First-principles data

| formula | symmetry | system | theory | result |
|---|---|---|---|---|
| D022 Pd3Nb | I4/mmm, tetragonal | - | OFR2 | electronic DOS in a window of about ±0.2 eV centered on the Fermi energy 0.472 states/eV per atom; Fermi-surface average of vF 4.567 10⁵ m/s |
| CdPb3Se4 | R-3m, rhombohedral | - | DFT (PBEsol) | computed energy gap 0.3 eV |
| Ga2ZnPdSr | I-4m2, tetragonal | - | PET-OMAD-S (machine-learned potential) | polycrystalline shear modulus in the Voigt-Reuss-Hill approximation 23.09 GPa; Young's modulus (Voigt–Reuss–Hill average) 62.07 GPa; C11 108.4 GPa; C12 27.88 GPa; C13 58.28 GPa; C33 93.48 GPa |
| AlGaCu2Zr2 | P-6m2, hexagonal | in the unit cell of Zr2Pt2GaAl | DFT (r2SCAN) | bulk resistivity × MFP, c direction 4.598 10⁻¹⁶ Ω m² |
| dithallium oxide (Tl2O) | P-3m1, trigonal | - | DFT (LDA) | computed energy gap 0.3 eV |
| InCu5 | C2/m, monoclinic | +3% equibiaxial strain in (001) | PET-OMat-S (machine-learned potential) | E_strain 12.60 meV/atom; ⟨σ∥⟩ (tension positive) 4.600 GPa |
| Zr3Mg | I4/mmm, tetragonal | -1.5% equibiaxial strain in (001) | EAM (force field) | E_strain 2.918 meV/atom; ⟨σ∥⟩ (tension positive) -1.407 GPa |
| ScAg2BO4 | I-4, tetragonal | - | hybrid DFT (HSE06) | density 5.725 g/cm3; nearest-neighbor distance averaged over all atoms 1.771 Å; unit cell dimension a 4.853 Å; lattice constant c 8.264 Å; average of the 4 shortest interatomic distances from the Sc site 1.978 Å |